Calculated properties

Compound & Symmetry & Case & Theory & Remark & Result \\
\hline
Ti$_6$N$_2$O & P$\bar{3}$1m, trigonal & (10$\bar{1}$0) surface plane, 17.8 Å thick film & HSE06 & - & density of states N(E) averaged over approximately E$_F$ ± 0.2 eV 0.370 states/eV per atom \\
Ta2WMo6 & C2/m & (100) surface, 12.2 Å film & PBEsol & - & density of states N(E) averaged over approximately E$_F$ ± 0.2 eV 0.663 states/eV per atom \\
SrNi2Si & Pmmn & (100) surface, 6.0 Å film & HSE06 & - & density of states N(E) averaged over approximately E$_F$ ± 0.2 eV 0.483 states/eV per atom \\
YbNi$_4$P$_2$ & P4$_2$/mnm, tetragonal & (001) surface plane, 7.1 Å thick film & HSE06 & - & density of states N(E) averaged over approximately E$_F$ ± 0.2 eV 0.617 states/eV per atom \\
Ca$_2$AgIn & - & (100) surface slab, slab thickness ca. 10 Å, Miller indices {110} in the underlying cubic lattice, Sr substitution at the outermost Ca positions & HSE06 & doubtful & density of states N(E) averaged over approximately E$_F$ ± 0.2 eV 0.567 states/eV per atom \\
BaAg$_2$Al$_2$ & I4/mmm, tetragonal & (100) surface plane, 8.9 Å thick film & mBEEF & - & density of states N(E) averaged over approximately E$_F$ ± 0.2 eV 0.613 states/eV per atom \\
Ti$_4$CrAlN$_2$ & P$\bar{6}$m2, hexagonal & - & PBEsol & - & density of states N(E) averaged over approximately E$_F$ ± 0.2 eV 0.697 states/eV per atom; spin polarization ratio near the Fermi energy -6.42 %; Voigt–Reuss–Hill shear modulus 92.04 GPa; E$_{VRH}$ 230.9 GPa; C$_{11}$ 312.1 GPa; C$_{12}$ 98.36 GPa \\
NbPt$_6$Ni$_2$ & - & (100) surface slab, thickness t ≈ 11 Å (ordered-cell indices) & HSE06 & - & density of states N(E) averaged over approximately E$_F$ ± 0.2 eV 0.516 states/eV per atom \\
CaTi$_2$Ir$_2$ & I4/mmm, tetragonal & (100) surface plane, 8.4 Å thick film & BLYP & - & density of states N(E) averaged over approximately E$_F$ ± 0.2 eV 1.027 states/eV per atom \\
Ag$_5$Cu$_2$ & I4/mmm, tetragonal & (101) surface plane, 11.3 Å thick film & r2SCAN+SOC & - & density of states N(E) averaged over approximately E$_F$ ± 0.2 eV 0.266 states/eV per atom \\
V$_2$MoRu$_3$ & P4/mmm, tetragonal & (110) surface plane, 8.2 Å thick film & HSE06 & - & density of states N(E) averaged over approximately E$_F$ ± 0.2 eV 0.577 states/eV per atom \\
YScSb & P4/nmm & (100) surface, 8.6 Å film & PBEsol & - & density of states N(E) averaged over approximately E$_F$ ± 0.2 eV 1.216 states/eV per atom \\
Sr$_2$Pd & I4/mcm, tetragonal & (101) surface plane, 7.6 Å thick film & PBEsol & doubtful: the cell's symmetry or starting geometry may have kept it from a lower structure & density of states N(E) averaged over approximately E$_F$ ± 0.2 eV 0.701 states/eV per atom \\
Sr$_2$Ca$_2$Mg & I4/mmm, tetragonal & (110) surface plane, 14.7 Å thick film & LDA & - & density of states N(E) averaged over approximately E$_F$ ± 0.2 eV 1.244 states/eV per atom \\
Ti$_2$SbTe$_2$ & R$\bar{3}$m, rhombohedral & 2D form, 2L & r2SCAN+SOC & - & density of states N(E) averaged over approximately E$_F$ ± 0.2 eV 0.605 states/eV per atom \\
Cs$_2$RbNbOF$_5$ & I4mm, tetragonal & (100) surface plane, 9.9 Å thick film & PBEsol & doubtful: the average over energy may be far from the value at the Fermi level itself, and can even change the other way & density of states N(E) averaged over approximately E$_F$ ± 0.2 eV 0.625 states/eV per atom \\
CaMgPt$_2$Al & I$\bar{4}$m2, tetragonal & (100) surface plane, 8.2 Å thick film & r²SCAN & doubtful & density of states N(E) averaged over approximately E$_F$ ± 0.2 eV 0.336 states/eV per atom \\
Mg3Sc3CuGe2 & P-62m & (10-10) surface, 18.1 Å film & vdW-DF-cx & - & density of states N(E) averaged over approximately E$_F$ ± 0.2 eV 0.470 states/eV per atom \\
Zr$_3$NbN$_4$ & R$\bar{3}$m, rhombohedral & (11$\bar{2}$0) surface plane, 8.0 Å thick film & HISS & - & density of states N(E) averaged over approximately E$_F$ ± 0.2 eV 0.394 states/eV per atom \\
CaLaIrCu & Amm2, orthorhombic & (010) surface plane, 10.1 Å thick film & HSE06 & - & density of states N(E) averaged over approximately E$_F$ ± 0.2 eV 0.511 states/eV per atom \\
NbIr$_2$ & I4$_1$/amd, tetragonal & (001) surface plane, 6.0 Å thick film & r²SCAN & - & density of states N(E) averaged over approximately E$_F$ ± 0.2 eV 1.039 states/eV per atom \\
FePtCu$_2$ & I$\bar{4}$m2, tetragonal & (100) surface plane, 5.5 Å thick film & PBEsol & - & density of states N(E) averaged over approximately E$_F$ ± 0.2 eV 0.871 states/eV per atom; spin polarization ratio near the Fermi energy -65.07 %; maximum site-projected spin moment 3.136 μ_B \\
Ti$_2$InN MAX phase & - & (10$\bar{1}$0) surface plane, 7.9 Å thick film & r2SCAN+SOC & - & density of states N(E) averaged over approximately E$_F$ ± 0.2 eV 0.851 states/eV per atom \\
Sc$_2$ZrN$_3$ & - & (001) surface slab, slab thickness ca. 10 Å, Miller indices {110} in the underlying cubic lattice, Al substitution at the outermost Sc positions & PBEsol & - & density of states N(E) averaged over approximately E$_F$ ± 0.2 eV 0.331 states/eV per atom \\
Co2AgAl & P3m1 & - & r²SCAN & - & density of states N(E) averaged over approximately E$_F$ ± 0.2 eV 0.436 states/eV per atom; Fermi-surface average of v$_F$ 4.274 10⁵ m/s; spin polarization ratio near the Fermi energy -35.41 %; maximum site-projected spin moment 2.080 μ_B \\
Sc$_3$Pt$_2$In & P4/mmm, tetragonal & (101) surface plane, 6.3 Å thick film & HSE06 & doubtful & density of states N(E) averaged over approximately E$_F$ ± 0.2 eV 0.738 states/eV per atom \\
CaMgLa2 & P4mm & (110) surface, 10.4 Å film & r²SCAN & - & density of states N(E) averaged over approximately E$_F$ ± 0.2 eV 1.193 states/eV per atom \\
In4HgTe3 & P2/c & (110) surface, 11.1 Å film & r2SCAN+D3(BJ)-ATM & - & density of states N(E) averaged over approximately E$_F$ ± 0.2 eV 0.260 states/eV per atom \\
Ni$_2$HfGe$_2$ & P4/nmm, tetragonal & (100) surface plane, 5.6 Å thick film & HSE06 & - & density of states N(E) averaged over approximately E$_F$ ± 0.2 eV 0.436 states/eV per atom \\
ordered Ba$_{0.5}$Sr$_{0.25}$Ca$_{0.25}$ & F$\bar{4}$3m, cubic & (110) surface plane, 9.9 Å thick film & PBEsol & doubtful & density of states N(E) averaged over approximately E$_F$ ± 0.2 eV 1.420 states/eV per atom \\
CaGa$_4$ & I4/mmm, tetragonal & (100) surface plane, 8.6 Å thick film & r²SCAN & - & density of states N(E) averaged over approximately E$_F$ ± 0.2 eV 0.376 states/eV per atom \\
CoSn$_4$ & P4/nbm, tetragonal & (100) surface plane, 9.3 Å thick film & LDA & - & density of states N(E) averaged over approximately E$_F$ ± 0.2 eV 0.722 states/eV per atom \\